Simulation summary

HSE12s gives HfZrPt₁₂In₂ in I4/mmm, tetragonal a calculated E_g of 0.0 eV. GGA-PBEsol predicts that PbMoF₆ in P312, trigonal has an atomic volume of 17 A^3/atom. r²SCAN predicts that CsBrF₂ in P6₃/mmc, hexagonal has an elastic tensor component C11 of 20.57 GPa, an elastic tensor component C12 of 13.57 GPa, an elastic tensor component C13 of 11.10 GPa, an elastic tensor component C33 of 13.55 GPa and an elastic tensor component C44 of -0.75 GPa. GGA-PBEsol predicts that CoPd2 in Immm (+2.25% biaxial strain in the (001) plane, other dimensions held) (remark: doubtful) has an E_strain of 18.47 meV atom⁻¹. GGA-PBEsol gives ScCsSe₂O₈ in P3̄m1, trigonal (constrained to the ScTlSe₂O₈ lattice) an average electron effective mass of 0.62 m_e. MACE-MPA-0 (machine-learned potential) predicts that CuCo₂Sn₂ in Pmma, orthorhombic has an atomic volume of 15 A^3/atom. r2SCAN+SOC gives Ta₁₂RhAuSb₂ in Pmm2, orthorhombic a N(E) within ~0.4 eV of E_F of 0.739 states/eV per atom. rVV10 gives Pd2Pb3 in P63/mmc a formation enthalpy of -0.2 eV atom⁻¹.